First-principles data

A holmium dopant on a barium site in rhombohedral barium hydride nitride (R-3m) was studied in r2SCAN with HSE06 band edges (remark: further charges may be stable; 4f levels left out), where its transition level ε(1+/0) measured from the VBM equals 1.98 eV. When GaN (P63mc) is measured, the defect level below the conduction band is 48 meV (for S, donor, S-implanted and annealed, uncertainty 10 meV, temperature-dependent Hall). S on N's site in wurtzite GaN (P63mc) was studied in HSE06 (remark: further charges may be stable), where its transition level ε(1+/0) measured from the VBM equals 3.17 eV. Interstitial H in Na2Cu4S3 (C2/m) was studied in DD-RSH-CAM, where its transition level ε(1+/1-) measured from the VBM equals 0.51 eV and its transition level ε(1+/1-) measured down from the CBM equals 0.66 eV. Interstitial W in rhombohedral YOF (R-3m) was studied in r2SCAN with HSE06 band edges (remark: further charges may be stable), where its transition level ε(2+/1+) measured from the VBM equals 4.41 eV, its transition level ε(2+/1+) measured down from the CBM equals 2.23 eV, its transition level ε(1+/0) measured from the VBM equals 5.48 eV and its transition level ε(1+/0) measured down from the CBM equals 1.17 eV. Interstitial O in PbTi2O6 (C2/m) was studied in r2SCAN with HSE06 band edges, where its transition level ε(4+/3+) measured from the VBM equals 0.48 eV. When SiC (4H, P63mc) is measured, the defect level below the conduction band is 0.054 eV (for P, donor, shallower of two levels). Within HSE06, a phosphorus dopant on a carbon site in 3C-carborundum (remark: further charges may be stable) is found to have a transition level ε(1+/0) measured from the VBM of 2.19 eV. Within r2SCAN+rVV10 with HSE06 band edges, a barium dopant on a gold site in cubic Au3NbTe4 (P-43m) (remark: further charges may be stable) is found to have a transition level ε(0/1-) measured from the VBM of 1.21 eV and a transition level ε(0/1-) measured down from the CBM of 0.36 eV. An antimony-on-aluminum antisite in cubic ordered AlSb0.25As0.75 (P-43m) was studied in DD-RSH-CAM, where its transition level ε(1+/0) measured from the VBM equals 1.13 eV and its transition level ε(1+/0) measured down from the CBM equals 0.35 eV. Mn on Al's site in Al2Se3 (Cc) (site 4a at 0.03 0.25 0.5) was studied in r2SCAN+rVV10 with HSE06 band edges, where its transition level ε(0/1-) measured from the VBM equals 0.84 eV. Within HSE06, a fluorine dopant on a tellurium site in rhombohedral ordered Sn0.5Ge0.5Te (R3m) (site at 0 0 0.78, multiplicity 3, Wyckoff letter a) (remark: further charges may be stable) is found to have a transition level ε(1+/1-) measured from the VBM of 0.02 eV and a transition level ε(1+/1-) measured down from the CBM of 0.26 eV. Within DD-RSH-CAM, hydrogen at an interstitial site in orthorhombic ordered In0.2Al0.8Sb (Imm2) is found to have a transition level ε(1+/1-) measured from the VBM of 0.53 eV and a transition level ε(1+/1-) measured down from the CBM of 1.09 eV. A nitrogen dopant on a sulfur site in cubic magnesium monosulfide (F-43m) was studied in HSE06, where its transition level ε(2+/1+) measured from the VBM equals 0.49 eV, its transition level ε(2+/1+) measured down from the CBM equals 4.04 eV, its transition level ε(1+/0) measured from the VBM equals 0.70 eV, its transition level ε(1+/0) measured down from the CBM equals 3.83 eV, its transition level ε(0/1-) measured from the VBM equals 1.39 eV and its transition level ε(0/1-) measured down from the CBM equals 3.13 eV. Te vacancy in Cu2HgSiTe3S (Cm) (site 2a at 0.64 0 0.19) was studied in DD-RSH-CAM (remark: further charges may be stable), where its transition level ε(2+/0) measured from the VBM equals 0.03 eV, its transition level ε(2+/0) measured down from the CBM equals 0.93 eV, its transition level ε(0/1-) measured from the VBM equals 0.66 eV and its transition level ε(0/1-) measured down from the CBM equals 0.30 eV. A pair made of a nitrogen dopant on an oxygen site and a hafnium dopant on an aluminum site in rhombohedral lanthanum aluminium oxide was studied in r2SCAN (remark: Hf_Al–N_O(+5) is lower with its parts further apart; Hf_Al–N_O(+5) may not be converged; Hf_Al–N_O(+4) has rearranged away from the named sites; Hf_Al–N_O(+4) may not be converged), where its transition level ε(5+/4+) measured from the VBM equals -0.45 eV. An indium dopant on a cadmium site in monoclinic Cu2CdSiSe3S (Cm) was studied in DD-RSH-CAM (remark: further charges may be stable), where its transition level ε(1+/1-) measured from the VBM equals 1.81 eV and its transition level ε(1+/1-) measured down from the CBM equals 0.37 eV. Within DD-RSH-CAM, Si on V's site in V2O5 (Cc) (site 4a at 0 0.13 0) (remark: further charges may be stable) is found to have a transition level ε(1+/0) measured from the VBM of 1.40 eV and a transition level ε(1+/0) measured down from the CBM of 2.81 eV. Within HSE06, hydrogen at an interstitial site in tetragonal Ga4GeSb2Te (I-42m) is found to have a transition level ε(1+/1-) measured from the VBM of 0.52 eV and a transition level ε(1+/1-) measured down from the CBM of 0.39 eV. Within r2SCAN with HSE06 band edges, a hafnium vacancy defect in tetragonal ordered Hf0.5Ti0.5O2 (I41/a) is found to have a transition level ε(1+/4-) measured from the VBM of 1.51 eV and a transition level ε(1+/4-) measured down from the CBM of 3.45 eV. Within HSE06, a tellurium-on-bismuth antisite in monoclinic BiSb7Te12 (C2/m) (remark: further charges may be stable) is found to have a transition level ε(1+/1-) measured from the VBM of 0.23 eV and a transition level ε(1+/1-) measured down from the CBM of 0.26 eV. Within r2SCAN+rVV10 with HSE06 band edges, a native cadmium interstitial in cubic ordered Mg0.125Cd0.875Te (F-43m) (remark: further charges may be stable) is found to have a transition level ε(2+/0) measured from the VBM of 1.43 eV and a transition level ε(2+/0) measured down from the CBM of 0.33 eV. A nitrogen dopant on a bismuth site in half-Heusler ScNiBi was studied in r2SCAN with HSE06 band edges (remark: further charges may be stable), where its transition level ε(1-/2-) measured from the VBM equals 0.06 eV, its transition level ε(1-/2-) measured down from the CBM equals 0.20 eV, its transition level ε(2-/3-) measured from the VBM equals 0.13 eV and its transition level ε(2-/3-) measured down from the CBM equals 0.13 eV. Within HSE06, a copper-on-arsenic antisite in rhombohedral Cu6Hg3As4S12 (R3) (on the 9b lattice site at 0.17, 0.12, 0.99) (remark: further charges may be stable) is found to have a transition level ε(1-/2-) measured from the VBM of 0.86 eV and a transition level ε(1-/2-) measured down from the CBM of 0.39 eV. A native tellurium interstitial in rhombohedral Sb2Te2S (R-3m) was studied in HSE06, where its transition level ε(2+/0) measured from the VBM equals 0.02 eV and its transition level ε(2+/0) measured down from the CBM equals 0.44 eV. A native phosphorus interstitial in orthorhombic black elemental phosphorus was studied in r2SCAN+rVV10 with HSE06 band edges (remark: further charges may be stable), where its transition level ε(0/1-) measured from the VBM equals 0.02 eV and its transition level ε(0/1-) measured down from the CBM equals 0.38 eV. S on N's site in ZnGa3ON3 (P1) (site 1a at 0.15 0.33 0.44) was studied in r2SCAN with HSE06 band edges (remark: further charges may be stable), where its transition level ε(1+/0) measured from the VBM equals 2.58 eV. A native strontium interstitial in rhombohedral Li4SrP2 (R-3m) was studied in r2SCAN with HSE06 band edges (remark: further charges may be stable), where its transition level ε(2+/1+) measured from the VBM equals 1.54 eV, its transition level ε(2+/1+) measured down from the CBM equals 0.11 eV, its transition level ε(1+/0) measured from the VBM equals 1.62 eV and its transition level ε(1+/0) measured down from the CBM equals 0.03 eV. A manganese dopant on a magnesium site in tetragonal CaMg3SiN4 (I41/a) (on the 16f position with (x, y, z) = (0.02, 0.09, 0.06)) was studied in r2SCAN with HSE06 band edges, where its transition level ε(2+/1+) measured from the VBM equals 1.08 eV, its transition level ε(2+/1+) measured down from the CBM equals 2.62 eV, its transition level ε(1+/0) measured from the VBM equals 1.56 eV and its transition level ε(1+/0) measured down from the CBM equals 2.14 eV. A germanium dopant on an indium site in bixbyite diindium trioxide (Ia-3) (site at 0 0 0, multiplicity 8, Wyckoff letter a) was studied in r2SCAN with HSE06 band edges (remark: further charges may be stable), where its transition level ε(1+/0) measured from the VBM equals 2.57 eV. Within r2SCAN with HSE06 band edges, a niobium dopant on a titanium site in monoclinic TiSnO4 (Cm) (site at 0.34 0 0.82, multiplicity 2, Wyckoff letter a) (remark: further charges may be stable) is found to have a transition level ε(1+/0) measured from the VBM of 3.11 eV and a transition level ε(1+/0) measured down from the CBM of 0.56 eV. Within HSE06, Tb on Cu's site in Tb3Cu3Sb4 (I-43d) (remark: further charges may be stable; 4f levels left out) is found to have a transition level ε(2+/1+) measured from the VBM of 0.46 eV and a transition level ε(2+/1+) measured down from the CBM of 0.12 eV. Within DD-RSH-CAM, a native boron interstitial in gamma-lithium metaborate (remark: further charges may be stable) is found to have a transition level ε(2-/3-) measured from the VBM of 9.65 eV and a transition level ε(2-/3-) measured down from the CBM of 2.04 eV. Within r2SCAN with HSE06 band edges, a niobium dopant on a tellurium site in β-tellurium(VI) oxide is found to have a transition level ε(0/1-) measured from the VBM of 1.21 eV and a transition level ε(0/1-) measured down from the CBM of 1.72 eV.